Simulation summary

## alumina (space group R3̄c, No. 167), α-Al2O3 structure type, tensile axis ∥ [21̄1̄3], other σij = 0
r²SCAN results
separation of the aluminum–oxygen neighbours most extended by the load at 10% applied tensile strain: 2.327 angstrom
separation of the aluminum–oxygen neighbours most extended by the load at 10.6% applied tensile strain: 2.376 angstrom
separation of the aluminum–oxygen neighbours most extended by the load at 11.2% applied tensile strain: 2.430 angstrom
separation of the aluminum–oxygen neighbours most extended by the load at 12.5% applied tensile strain: 2.496 angstrom